Calculated properties

GaP (gallium phosphide), Te-Si pair (TeP–SiGa), charge +1, spin 1/2, about C3v symmetry, nucleus: Te with 3 Ga at 2.64 Å and 1 Si at 2.87 Å, part of the defect, 2.87 Å from the atom with the most spin | HSE06 (remark: this charge is never the stable one; the isotropic part lacks core polarization; in a test radical the isotropic part was over 25% off the all-electron value) | isotropic ¹²⁵Te hyperfine coupling a -1209 MHz | axial ¹²⁵Te hyperfine coupling b (A∥ = a + 2b) -26.8 MHz